compound & system & functional & remark & result \\
\hline
gas-phase dissociative ionization e⁻ + Si(OMe)3(O2CH) → Si(OMe)3 + O2CH⁺ (rearranged) + 2 e⁻ & - & B2GP-PLYP-D3(BJ)//ωB97X-D3(BJ) & not checked against measurements & thermochemical threshold at 0 K 12.98 eV \\
the gas-phase reaction HfCl(NMe2)3 → Hf(NMe2)3 + Cl & - & a collision-limit estimate on r2SCAN-D4//PBE0-D3(BJ) & not checked against measurements & maximum possible log10 k∞ at 200 °C, k∞ in s⁻¹ -42.7; maximum possible log10 k∞ at 300 °C, k∞ in s⁻¹ -32.2; maximum possible log10 k∞ at 400 °C, k∞ in s⁻¹ -24.9 \\
bare CoSi2(111), ending in a Si-Co-Si trilayer & N atom (in C8H21N2Si; bonded to H, C and Si) of reacted SiH2(NHtBu)2 (split into C8H21N2Si (on Co and Si) and H (on Co and Si)), coverage 0.91 per nm² & PBEsol ΔSCF on r2SCAN+rVV10 geometries & not checked against measurements; other products may be lower & core-level N 1s binding-energy shift (relative to N bonded to H, C and Si in gaseous SiH2(NHtBu)2, after adding the adsorbate-free surface's work function) -0.51 eV \\
the gas-phase dissociative ionization e⁻ + ZnH(tBu) → Zn(tBu)⁺ + H + 2 e⁻ & - & CCSD(T)//ωB97X-D3(BJ) & not checked against measurements & thermochemical threshold at 0 K 9.82 eV \\